Calculated properties

r²SCAN+U gives K2MoF5 (#62) an atomic volume of 16.6 A^3/atom.